When the reaction Ru(dmbd)(CO)3 → Ru(dmbd)(CO)2* + CO (Ru(dmbd)(CO)3 = tricarbonyl(2,3-dimethylbutadiene)ruthenium) on Si-H/NH-terminated β-Si₃N₄(0001) (6.0 and 6.0 nm⁻², respectively) (simulation cell cross-section 1.50 nm²) is calculated with r²SCAN+rVV10, the Ru–N bond length of the newly formed bond in the product is 2.42 angstrom.